DFT results

When trigonal Sn2Mn3VC2 [P3m1] (on the lattice of VMn3Ga2C2) is calculated with r²SCAN, the magnetic moment is 0.78 μ_B/atom. We ran r2SCAN+D3(BJ) on triclinic TiBrCl2 [P1] and found that its magnetic moment is 0.25 μ_B/atom.